InGaZnO<sub>4</sub> with an amorphous structure, In atom (neighbours O at 2.09, 2.14, 2.20, 2.28 and 2.31 Å; H at 1.83 Å; nearest metal Zn at 3.00 Å; 1.83 Å from the defect) at an O vacancy holding one H (charge -1; as H on metal; the missing O was bonded to 3 In and 1 Zn; nearest metals Zn at 1.7 Å, In at 2.0 Å, In at 2.3 Å, In at 2.3 Å and Zn at 3.0 Å) by r2SCAN (remark: such values missed their lab check, which had only other elements; a learned potential made the glass; it may ionize in a larger cell; metals trap two of the electrons, and in HSE06 such forms are almost never as stable as charge +1) → quadrupole coupling C_Q of ¹¹⁵In 283 MHz, field-gradient asymmetry η 0.37